Computed values

BN (F-43m), Be migration by the interstitial mechanism, path: the lowest for long-range travel, charge +2 | r2SCAN (remark: not checked against measurements) | lowest principal value of the migration dipole tensor, P_saddle − ⟨P_ground⟩ with the ground state averaged over its orientations (positive when it dilates the lattice): -4.6 eV | middle eigenvalue of ΔP = P_saddle − ⟨P_ground state⟩, with ⟨ ⟩ the average over orientations (positive for lattice expansion): 5.6 eV | maximum eigenvalue of the elastic dipole difference P_saddle − ⟨Pgs⟩, with ⟨ ⟩ the average over orientations (positive = expansive): 5.6 eV
rutile germania, Nb–vacancy pair moving on the Ge sublattice, path: the lowest for long-range travel along one line, charge -3 | PBEsol (remark: a rival form or path lies close; not checked against measurements) | lowest principal value of the migration dipole tensor, P_saddle − ⟨P_ground⟩ with the ground state averaged over its orientations (positive when it dilates the lattice): 1.8 eV | middle eigenvalue of ΔP = P_saddle − ⟨P_ground state⟩, with ⟨ ⟩ the average over orientations (positive for lattice expansion): 13.2 eV | maximum eigenvalue of the elastic dipole difference P_saddle − ⟨Pgs⟩, with ⟨ ⟩ the average over orientations (positive = expansive): 15.1 eV
monoclinic zirconium dioxide (P2₁/c, monoclinic), interstitial S diffusion, path: the lowest for long-range travel within one plane, charge +2 | r2SCAN (remark: a rival form or path lies close; not checked against measurements) | lowest principal value of the migration dipole tensor, P_saddle − ⟨P_ground⟩ with the ground state averaged over its orientations (positive when it dilates the lattice): 3.0 eV | middle eigenvalue of ΔP = P_saddle − ⟨P_ground state⟩, with ⟨ ⟩ the average over orientations (positive for lattice expansion): 13.4 eV | maximum eigenvalue of the elastic dipole difference P_saddle − ⟨Pgs⟩, with ⟨ ⟩ the average over orientations (positive = expansive): 22.6 eV
cubic yttria, Ga–vacancy pair moving on the Y sublattice, path: the lowest for long-range travel, charge -3 | PBEsol (remark: a rival form or path lies close; not checked against measurements) | lowest principal value of the migration dipole tensor, P_saddle − ⟨P_ground⟩ with the ground state averaged over its orientations (positive when it dilates the lattice): -2.7 eV | middle eigenvalue of ΔP = P_saddle − ⟨P_ground state⟩, with ⟨ ⟩ the average over orientations (positive for lattice expansion): 13.2 eV | maximum eigenvalue of the elastic dipole difference P_saddle − ⟨Pgs⟩, with ⟨ ⟩ the average over orientations (positive = expansive): 15.7 eV
θ-aluminum oxide (C2/m, monoclinic), interstitial Sn diffusion, path: the lowest for long-range travel along one line, charge 0 | r2SCAN (remark: a rival form or path lies close; not checked against measurements) | lowest principal value of the migration dipole tensor, P_saddle − ⟨P_ground⟩ with the ground state averaged over its orientations (positive when it dilates the lattice): -2.6 eV | middle eigenvalue of ΔP = P_saddle − ⟨P_ground state⟩, with ⟨ ⟩ the average over orientations (positive for lattice expansion): 5.1 eV | maximum eigenvalue of the elastic dipole difference P_saddle − ⟨Pgs⟩, with ⟨ ⟩ the average over orientations (positive = expansive): 9.3 eV
α-calcium fluoride, interstitial vanadium diffusion, path: the lowest for long-range travel, charge +2 | r2SCAN (remark: depends on the cell's size; the supercell may bias an open shell's anisotropy; not checked against measurements) | lowest principal value of the migration dipole tensor, P_saddle − ⟨P_ground⟩ with the ground state averaged over its orientations (positive when it dilates the lattice): 0.0 eV | middle eigenvalue of ΔP = P_saddle − ⟨P_ground state⟩, with ⟨ ⟩ the average over orientations (positive for lattice expansion): 5.5 eV | maximum eigenvalue of the elastic dipole difference P_saddle − ⟨Pgs⟩, with ⟨ ⟩ the average over orientations (positive = expansive): 16.1 eV
zinc-blende indium(III) phosphide (F4̄3m, cubic), interstitial Cl diffusion, path: the lowest for long-range travel, charge -1 | PBEsol (remark: the same calculation in r2SCAN missed its lab check) | lowest principal value of the migration dipole tensor, P_saddle − ⟨P_ground⟩ with the ground state averaged over its orientations (positive when it dilates the lattice): -2.0 eV | middle eigenvalue of ΔP = P_saddle − ⟨P_ground state⟩, with ⟨ ⟩ the average over orientations (positive for lattice expansion): -0.6 eV | maximum eigenvalue of the elastic dipole difference P_saddle − ⟨Pgs⟩, with ⟨ ⟩ the average over orientations (positive = expansive): 6.3 eV
cubic BAs (F-43m), Si migration by the vacancy mechanism, path: the lowest for long-range travel, on B's site, paired with a vacancy of B, charge -2 | r2SCAN (remark: not checked against measurements) | lowest principal value of the migration dipole tensor, P_saddle − ⟨P_ground⟩ with the ground state averaged over its orientations (positive when it dilates the lattice): -4.6 eV | middle eigenvalue of ΔP = P_saddle − ⟨P_ground state⟩, with ⟨ ⟩ the average over orientations (positive for lattice expansion): 1.2 eV | maximum eigenvalue of the elastic dipole difference P_saddle − ⟨Pgs⟩, with ⟨ ⟩ the average over orientations (positive = expansive): 10.2 eV
zinc-blende ZnS, Mg–vacancy pair moving on the Zn sublattice, path: the lowest for long-range travel, charge -2 | HSE06 (remark: a rival form or path lies close; not checked against measurements) | lowest principal value of the migration dipole tensor, P_saddle − ⟨P_ground⟩ with the ground state averaged over its orientations (positive when it dilates the lattice): -5.3 eV | middle eigenvalue of ΔP = P_saddle − ⟨P_ground state⟩, with ⟨ ⟩ the average over orientations (positive for lattice expansion): -1.5 eV | maximum eigenvalue of the elastic dipole difference P_saddle − ⟨Pgs⟩, with ⟨ ⟩ the average over orientations (positive = expansive): 2.3 eV
cubic Sc2O3 (Ia-3), F migration by the vacancy mechanism, path: the lowest for long-range travel, on O's site, paired with a vacancy of O, charge +3 | PBEsol (remark: the pair may not be bound; a rival form or path lies close; not checked against measurements) | lowest principal value of the migration dipole tensor, P_saddle − ⟨P_ground⟩ with the ground state averaged over its orientations (positive when it dilates the lattice): 0.4 eV | middle eigenvalue of ΔP = P_saddle − ⟨P_ground state⟩, with ⟨ ⟩ the average over orientations (positive for lattice expansion): 4.1 eV | maximum eigenvalue of the elastic dipole difference P_saddle − ⟨Pgs⟩, with ⟨ ⟩ the average over orientations (positive = expansive): 7.0 eV
4H-silicon carbide, interstitial Cr diffusion, path: the lowest for long-range travel within one plane, charge +1 | HSE06 (remark: a change of spin could lower the barrier; the supercell may bias an open shell's anisotropy; not checked against measurements) | lowest principal value of the migration dipole tensor, P_saddle − ⟨P_ground⟩ with the ground state averaged over its orientations (positive when it dilates the lattice): -1.6 eV | middle eigenvalue of ΔP = P_saddle − ⟨P_ground state⟩, with ⟨ ⟩ the average over orientations (positive for lattice expansion): 5.7 eV | maximum eigenvalue of the elastic dipole difference P_saddle − ⟨Pgs⟩, with ⟨ ⟩ the average over orientations (positive = expansive): 32.1 eV
Ni (Fm-3m), Ti migration by the vacancy mechanism, path: the lowest for long-range travel, on Ni's site, paired with a vacancy of Ni | PBEsol (remark: the same calculation in RPBE missed its lab check) | lowest principal value of the migration dipole tensor, P_saddle − ⟨P_ground⟩ with the ground state averaged over its orientations (positive when it dilates the lattice): -1.9 eV | middle eigenvalue of ΔP = P_saddle − ⟨P_ground state⟩, with ⟨ ⟩ the average over orientations (positive for lattice expansion): 0.8 eV | maximum eigenvalue of the elastic dipole difference P_saddle − ⟨Pgs⟩, with ⟨ ⟩ the average over orientations (positive = expansive): 8.7 eV